tetragonal FrNa2NbS4 (I-42m) by r²SCAN+rVV10 -> formation energy per atom -1.33 eV atom⁻¹
orthorhombic F11LaMo2 (Ibam) by r²SCAN+U -> F 2p orbital occupancy per atom 5.5, occupied F 2p band center relative to the valence band maximum -3.91 eV
tetragonal Cu2Ga3In (P-4m2) by r²SCAN -> λ_dip (reflectance) 690 nm, reflectivity at the bottom of the spectral dip 57 %
orthorhombic Al2NiSc (Cmcm) by r²SCAN -> mean Bader effective charge Q_B of Sc 1.52 e, mean Bader effective charge Q_B of Ni -3.32 e, mean Bader effective charge Q_B of Al 0.90 e
rhombohedral As3GaSe4Y8 (R-3m) by r²SCAN -> elastic modulus c11 141 GPa, elastic modulus c12 38.9 GPa, elastic modulus c13 49.8 GPa, elastic modulus c33 124 GPa, elastic modulus c44 63.1 GPa, elastic modulus c14 -17.4 GPa
trigonal Br9CaMg2Rb3 (P-3m1) by r²SCAN+rVV10 -> magnitude of the Mg quadrupole coupling constant 0.133 MHz, highest-frequency Mg NQR line 0.040 MHz
AgRhF5 (C2/c) by r²SCAN -> NN Rh–F separation 1.90 Å, NN Ag–F separation 2.24 Å
cubic AgGaPdZn (F-43m) by r²SCAN -> shear modulus 29.0 GPa, E-modulus 81.1 GPa, Poisson ratio 0.40, mass density 9.68 g/cm^3, bulk modulus of elasticity 132 GPa, A^U 6.5
CsMnI3 (P63/mmc) by r²SCAN+U+rVV10 -> shear modulus 5.4 GPa, E-modulus 14.5 GPa, Poisson ratio 0.35, mass density 4.76 g/cm^3, bulk modulus of elasticity 15.6 GPa, A^U 6.8
NbHTe2 (R3m) by r²SCAN+rVV10 -> ab-plane hole mass 0.46 m_0, c-axis hole mass m_h,c 1.7 m_0
rhombohedral AgBiO6Sr3 (R-3c) by r²SCAN -> shear modulus 41.1 GPa, E-modulus 107 GPa, Poisson ratio 0.30, mass density 6.57 g/cm^3, bulk modulus of elasticity 90.5 GPa, A^U 0.35
orthorhombic Al2MgZn6 (Immm) by r²SCAN -> interband imaginary permittivity ε″ at 0.5 eV 107, interband imaginary permittivity ε″ at 0.75 eV 71, interband imaginary permittivity ε″ at 1 eV 76, interband imaginary permittivity ε″ at 1.25 eV 77, interband imaginary permittivity ε″ at 1.5 eV 60, interband imaginary permittivity ε″ at 2 eV 29
NaCa2AtO6 (P21/c) by r²SCAN -> formation energy per atom -1.82 eV atom⁻¹
tetragonal FeMgO4Ti (P4_1) by HSE06 -> calculated smallest direct gap 2.76 eV
cubic HfP4Zr3 (Pm-3m) by r²SCAN -> volume-normalized absorption cross section of a small nanosphere in water (400–700 nm) 21 μm²/μm³, volume-normalized absorption cross section of a small nanosphere in water (700–1350 nm) 7.9 μm²/μm³
tetragonal In2S2Te (I4_1md) by r²SCAN+rVV10 -> bulk modulus K 20 GPa